formula & symmetry & theory & result \\
\hline
GeSi$_2$O$_6$ & No. 5 & GGA-PBEsol & minimum distance from O to its nearest neighbors 1.633 Å \\
Zr$_2$MoN$_3$ & No. 164 & GGA-PBEsol & N(E) within ~0.2 eV of E$_F$ 0.491 states/eV per atom \\